r2SCAN gives ZrOS (P213) a K_0 of 143 GPa.

r2SCAN gives Cu5Sn (F-43m) a K_0 of 133 GPa.

r2SCAN predicts that ordered Mg0.5Hg0.5S (P-4m2) has a K_0 of 59 GPa.

r2SCAN+D4 predicts that Te2SeO7 (Pmn21) has a K_0 of 33 GPa.

r2SCAN+rVV10 predicts that Ac2O2Te (I4/mmm) has a K_0 of 68 GPa.

PBEsol gives Y4ZrRuRhN (C2) a K_0 of 99 GPa.

r2SCAN gives Be3Al2Th3O12 (Ia-3d) a K_0 of 195 GPa.

r2SCAN+rVV10 gives Cs4RbInPb8 (R-3m) a K_0 of 14 GPa.

r2SCAN predicts that YB3C3 (Pmma) has a K_0 of 162 GPa.

r2SCAN+rVV10 gives GeSb2Te (R3m) a K_0 of 28 GPa.

r2SCAN+rVV10 predicts that KNaGa2BiSb7 (Pmn21) has a K_0 of 26 GPa.

r2SCAN gives Mg2AlSbN4 (I-4) a K_0 of 147 GPa.